First-principles data

Rb6I2Br3 (C2/m) | r2SCAN+rVV10 | principal EFG component V_zz at the I site: 1.32 ×10²¹ V/m² | EFG asymmetry parameter η at the I site: 0.03 | magnitude of e²qQ/h at the I site: 22.0 MHz | highest NQR transition frequency for I: 6.59 MHz
Na₄Si₂SrTe₆ (C2, #5) | r2SCAN+rVV10 | principal EFG component V_zz at the Sr site: -0.48 ×10²¹ V/m² | EFG asymmetry parameter η at the Sr site: 0.64 | magnitude of e²qQ/h at the Sr site: 3.56 MHz | highest NQR transition frequency for Sr: 0.573 MHz | principal EFG component V_zz at the Si site: -2.66 ×10²¹ V/m² | EFG asymmetry parameter η at the Si site: 0.09
AgInTe₄Zn₂ (I-42m, #121) | r2SCAN+rVV10 | principal EFG component V_zz at the In site: -2.57 ×10²¹ V/m² | EFG asymmetry parameter η at the In site: 0.00 | magnitude of e²qQ/h at the In site: 47.9 MHz | highest NQR transition frequency for In: 7.98 MHz | principal EFG component V_zz at the Te site: -17.9 ×10²¹ V/m² | EFG asymmetry parameter η at the Te site: 0.97
Ba₂O₁₂Ta₃W (R-3m, #166) | r2SCAN+U | principal EFG component V_zz at the Ba site: -1.75 ×10²¹ V/m² | EFG asymmetry parameter η at the Ba site: 0.00 | magnitude of e²qQ/h at the Ba site: 9.99 MHz | highest NQR transition frequency for Ba: 4.99 MHz | principal EFG component V_zz at the Ta site: -12.2 ×10²¹ V/m² | EFG asymmetry parameter η at the Ta site: 0.09
CrSbO4 (Cmmm) | r2SCAN+U | principal EFG component V_zz at the Cr site: -1.80 ×10²¹ V/m² | EFG asymmetry parameter η at the Cr site: 0.10 | magnitude of e²qQ/h at the Cr site: 6.51 MHz | highest NQR transition frequency for Cr: 3.26 MHz | principal EFG component V_zz at the Sb site: -11.0 ×10²¹ V/m² | EFG asymmetry parameter η at the Sb site: 0.91
CrF₇Fr₃ (Pbam, #55) | r2SCAN+U | principal EFG component V_zz at the Cr site: 11.0 ×10²¹ V/m² | EFG asymmetry parameter η at the Cr site: 0.00 | magnitude of e²qQ/h at the Cr site: 39.9 MHz | highest NQR transition frequency for Cr: 20.0 MHz
La₂NiZn₅ (Cmcm, #63) | r2SCAN | principal EFG component V_zz at the Ni site: 5.85 ×10²¹ V/m² | EFG asymmetry parameter η at the Ni site: 0.15 | magnitude of e²qQ/h at the Ni site: 22.9 MHz | highest NQR transition frequency for Ni: 11.5 MHz
GaMoO₅Sr (C2/c, #15) | r2SCAN+U | principal EFG component V_zz at the Sr site: 10.3 ×10²¹ V/m² | EFG asymmetry parameter η at the Sr site: 0.03 | magnitude of e²qQ/h at the Sr site: 75.8 MHz | highest NQR transition frequency for Sr: 12.6 MHz | principal EFG component V_zz at the Ga site: 4.09 ×10²¹ V/m² | EFG asymmetry parameter η at the Ga site: 0.50
Ag3CrF7 (Cm) | r2SCAN+U | principal EFG component V_zz at the Cr site: 2.08 ×10²¹ V/m² | EFG asymmetry parameter η at the Cr site: 0.06 | magnitude of e²qQ/h at the Cr site: 7.55 MHz | highest NQR transition frequency for Cr: 3.78 MHz
AgSScSe (R3m, #160) | r2SCAN | principal EFG component V_zz at the Ag site: -8.86 ×10²¹ V/m² | EFG asymmetry parameter η at the Ag site: 0.00 | principal EFG component V_zz at the Sc site: 0.51 ×10²¹ V/m² | EFG asymmetry parameter η at the Sc site: 0.00 | magnitude of e²qQ/h at the Sc site: 2.70 MHz | highest NQR transition frequency for Sc: 0.579 MHz
AlGa₂Mn₅ (I4/mmm, #139) | r2SCAN | principal EFG component V_zz at the Ga site: -2.94 ×10²¹ V/m² | EFG asymmetry parameter η at the Ga site: 0.00 | magnitude of e²qQ/h at the Ga site: 12.1 MHz | highest NQR transition frequency for Ga: 6.07 MHz | principal EFG component V_zz at the Al site: -0.77 ×10²¹ V/m² | EFG asymmetry parameter η at the Al site: 0.00
Al₂Y₂Zn₁₅ (R-3m, #166) | r2SCAN | principal EFG component V_zz at the Y site: 0.65 ×10²¹ V/m² | EFG asymmetry parameter η at the Y site: 0.00 | principal EFG component V_zz at the Al site: -2.08 ×10²¹ V/m² | EFG asymmetry parameter η at the Al site: 0.00 | magnitude of e²qQ/h at the Al site: 7.36 MHz | highest NQR transition frequency for Al: 2.21 MHz
CH₂N₄O (P4₁2₁2, #92) | r2SCAN+rVV10 | principal EFG component V_zz at the O site: 12.9 ×10²¹ V/m² | EFG asymmetry parameter η at the O site: 0.68 | magnitude of e²qQ/h at the O site: 7.98 MHz | highest NQR transition frequency for O: 2.23 MHz
FeNiP₂Sc (I-4m2, #119) | r2SCAN | principal EFG component V_zz at the Ni site: -0.28 ×10²¹ V/m² | EFG asymmetry parameter η at the Ni site: 0.00 | magnitude of e²qQ/h at the Ni site: 1.11 MHz | highest NQR transition frequency for Ni: 0.556 MHz | principal EFG component V_zz at the P site: 4.49 ×10²¹ V/m² | EFG asymmetry parameter η at the P site: 0.44
Ca2Co4Ge3P (P4mm) | r2SCAN | principal EFG component V_zz at the P site: 5.08 ×10²¹ V/m² | EFG asymmetry parameter η at the P site: 0.00
Al₉BaPd₂ (P6/mmm, #191) | r2SCAN | principal EFG component V_zz at the Pd site: -3.62 ×10²¹ V/m² | EFG asymmetry parameter η at the Pd site: 0.00 | magnitude of e²qQ/h at the Pd site: 57.8 MHz | highest NQR transition frequency for Pd: 17.4 MHz
Rb2CuHgCl5 (Cmc21) | r2SCAN+rVV10 | principal EFG component V_zz at the Cu site: 5.26 ×10²¹ V/m² | EFG asymmetry parameter η at the Cu site: 0.45 | magnitude of e²qQ/h at the Cu site: 28.0 MHz | highest NQR transition frequency for Cu: 14.4 MHz
clinopyroxene Ge₂LiO₆V | r2SCAN+U | principal EFG component V_zz at the Li site: 0.05 ×10²¹ V/m² | EFG asymmetry parameter η at the Li site: 0.67 | magnitude of e²qQ/h at the Li site: 0.049 MHz | highest NQR transition frequency for Li: 0.026 MHz | principal EFG component V_zz at the V site: -7.74 ×10²¹ V/m² | EFG asymmetry parameter η at the V site: 0.14
Nb12ZnAl3 (Pmmm) | r2SCAN | principal EFG component V_zz at the Zn site: -0.40 ×10²¹ V/m² | EFG asymmetry parameter η at the Zn site: 0.95 | magnitude of e²qQ/h at the Zn site: 1.19 MHz | highest NQR transition frequency for Zn: 0.316 MHz
FFeI₆Na₄ (F-43m, #216) | r2SCAN+U+rVV10 | principal EFG component V_zz at the Na site: -0.95 ×10²¹ V/m² | EFG asymmetry parameter η at the Na site: 0.00 | magnitude of e²qQ/h at the Na site: 2.38 MHz | highest NQR transition frequency for Na: 1.19 MHz | principal EFG component V_zz at the Fe site: -0.06 ×10²¹ V/m² | EFG asymmetry parameter η at the Fe site: 0.00
AgHoSe₂ (P2₁2₁2₁, #19) | r2SCAN | principal EFG component V_zz at the Ag site: 6.52 ×10²¹ V/m² | EFG asymmetry parameter η at the Ag site: 0.18
Y2MgSi2 (P4/mbm) | r2SCAN | principal EFG component V_zz at the Y site: 3.29 ×10²¹ V/m² | EFG asymmetry parameter η at the Y site: 0.97 | principal EFG component V_zz at the Mg site: -0.30 ×10²¹ V/m² | EFG asymmetry parameter η at the Mg site: 0.00 | magnitude of e²qQ/h at the Mg site: 1.44 MHz | highest NQR transition frequency for Mg: 0.433 MHz
LaMoO4 (Cmcm) | r2SCAN+U | principal EFG component V_zz at the La site: -19.4 ×10²¹ V/m² | EFG asymmetry parameter η at the La site: 0.96 | magnitude of e²qQ/h at the La site: 96.5 MHz | highest NQR transition frequency for La: 18.6 MHz | principal EFG component V_zz at the Mo site: -12.8 ×10²¹ V/m² | EFG asymmetry parameter η at the Mo site: 0.89
Al₄Au₃GaLa₂ (P-4m2, #115) | r2SCAN | principal EFG component V_zz at the La site: 6.75 ×10²¹ V/m² | EFG asymmetry parameter η at the La site: 0.58 | magnitude of e²qQ/h at the La site: 33.6 MHz | highest NQR transition frequency for La: 6.95 MHz | principal EFG component V_zz at the Ga site: -8.95 ×10²¹ V/m² | EFG asymmetry parameter η at the Ga site: 0.00